Computed values

According to PBE+D3(BJ), rhombohedral La$_{2}$TeI$_{2}$ in R$\bar{3}$m has an atomic volume of 37.3 Å³/atom.
According to PBE+D3(BJ), a two-dimensional crystal of monoclinic SnPtS$_{2}$Se$_{2}$ in Pm (1 ML) (remark: doubtful) has an electron affinity (EA) of 4.98 eV.